Calculations on V2CSb (R-3m) with r²SCAN yield an interband part of Im ε(ω) at a photon energy of 3 eV of 12 and an interband part of Im ε(ω) at a photon energy of 5 eV of 14.
Calculations on AgAlCd₂Te₄ (I4̄2m) with r2SCAN+rVV10 yield a pressure derivative of the band gap of 79.8 meV/GPa, a calculated band gap volume deformation potential of -3.66 eV, a calculated rate of change of the minimum vertical gap with the natural logarithm of volume of -3.66 eV and a B of 45.9 GPa.
With r2SCAN+rVV10, we obtain for CaCs₂InSb₂ (Ibam) a mean atoms-in-molecules (AIM) charge on Cs of 0.68 e, a mean atoms-in-molecules (AIM) charge on Ca of 1.35 e, a mean atoms-in-molecules (AIM) charge on In of 0.21 e and a mean atoms-in-molecules (AIM) charge on Sb of -1.46 e.
With r²SCAN, we obtain for In₃ScTi₃ (P6₃/m) a distance between the nearest titanium and indium atoms of 2.81 Å and a distance between the nearest scandium and indium atoms of 3.04 Å.